Computed values

Q: What does PET-OMAD-S (machine-learned potential) give for an ultrathin sheet of HfZrSSe2Te?
A: The mixing enthalpy ΔH_mix with respect to Hf2SSe2Te and Zr2SSe2Te in the same 2D structure is 0.416 meV/atom.